| Formula | System | Theory | Remark | Kinetic energy of the H2O along the normal (at 16.3 fs) [eV] | Kinetic energy of the H2O along the normal (at 32.8 fs) [eV] | Kinetic energy of the H2O along the normal (at 52.3 fs) [eV] | Kinetic energy of the H2O along the normal (at 74.8 fs) [eV] | Kinetic energy of the H2O along the normal (at 98.8 fs) [eV] | Kinetic energy of the H2O along the normal (at 125.8 fs) [eV] |
|---|---|---|---|---|---|---|---|---|---|
| a-Al2O3 with OH (reconstructed) + 5.4 HF nm⁻² | recoil ejection of H2O from the surface, kick along the outward normal to the group H2O as a whole, which has no covalent bonds to the surface and whose O lies 0.96 Å below the highest atom, 1.11 nm² cell at 0 K, one trajectory after a recoil of 1.136 eV | r2SCAN molecular dynamics | may be off, as the trajectory didn't conserve energy well; a learned potential made the glass | 0.88 | 0.68 | 0.55 | 0.44 | 0.35 | 0.29 |